Computed values

DFT-PBEsol predicts that a neutral missing Ga atom (3-fold site) in YGa6 (P4/nbm, #125) (28-atom host supercell, Ga-rich regime) has a formation enthalpy of 1.12 eV.
PET-OMAD-S (machine-learned potential) predicts that a neutral missing La atom in La2AgCu4Ge3 (P-4m2, #115) (30 atoms per supercell, pure elements as reference) has a formation enthalpy of 4.08 eV.
DFT (LDA) gives a neutral missing Ru atom (next to 4 Al and 4 Ti) in Ti2TaRu6Al3 (P-3m1, #164) (36 atoms per supercell, pure elements as reference) (remark: doubtful: it includes the strain energy of another functional's geometry) a formation enthalpy of 2.58 eV.
AM05 gives a neutral missing Ba atom in ordered Ba0.5Sr0.5FeO3 (P4/mmm, #123) (40 atoms per supercell, pure elements as reference) (remark: doubtful: it includes the strain energy of another functional's geometry) a formation enthalpy of 8.61 eV.
SevenNet-0 (machine-learned potential) gives neutral Sc on the Y site (site 2 of 2) in Y2Sc4O9 (Cm, #8) (30 atoms per supercell, pure elements as reference) a formation enthalpy of 0.03 eV.
optPBE-vdW predicts that a neutral missing Mg atom (site 2 of 5) in Mg14AgIn (P4/mmm, #123) (32 atoms per supercell, pure elements as reference) has a formation enthalpy of 0.83 eV.
hybrid DFT (HSE06) gives neutral interstitial Se in K2PbZrSe4 (P2/m, #10) (32 atoms per supercell, pure elements as reference) (remark: doubtful: it includes the strain energy of another functional's geometry) a formation enthalpy of 1.24 eV.
DFT (r2SCAN) predicts that a neutral missing Li atom in Cs2LiBi (Cmcm, #63) (32 atoms per supercell, pure elements as reference) has a formation enthalpy of 1.52 eV.
hybrid DFT (HSE06) predicts that neutral Ge on the Sr site in SrGeN2 (I-42d, #122) (32 atoms per supercell, pure elements as reference) (remark: doubtful: it includes the strain energy of another functional's geometry) has a formation enthalpy of 4.48 eV.
SCAN gives a neutral missing O atom (site 2 of 2) in ZnC4H4O4 (C2, #5) (52 atoms per supercell, pure elements as reference) (remark: doubtful: it includes the strain energy of another functional's geometry) a formation enthalpy of 4.52 eV.
SevenNet-0 (machine-learned potential) gives neutral Pd on the Au site in Sc4RhPd2Au (R-3m, #166) (32 atoms per supercell, pure elements as reference) a formation enthalpy of -0.18 eV.
r2SCAN+D3(BJ) predicts that the neutral H interstitial in Zr2TiVS8 (P-3m1, #164) (36 atoms per supercell, pure elements as reference) (remark: doubtful: the cells may differ in a second way, such as a distortion that only some of them made, so their differences needn't come from the stated change) has a formation enthalpy of 1.28 eV.
DFT-PBEsol predicts that neutral interstitial vanadium in SrHfV2O8 (P-3m1, #164) (36 atoms per supercell, pure elements as reference) has a formation enthalpy of 2.15 eV.
DFT (r2SCAN) gives neutral Au on the Y site in Mg3Y3Au2Ga (P-62m, #189) (27 atoms per supercell, pure elements as reference) a formation enthalpy of 1.37 eV.
optPBE-vdW gives a neutral missing Sn atom in tin telluride (SnTe) (P-3m1, #164) (36-atom host supercell, Te-rich regime) (remark: doubtful: it includes the strain energy of another functional's geometry) a formation enthalpy of -0.42 eV.
PET-MAD-S 1.6 (machine-learned potential) predicts that neutral In on the La site in La2Zn3InAl4 (P-4m2, #115) (30 atoms per supercell, pure elements as reference) has a formation enthalpy of 3.51 eV.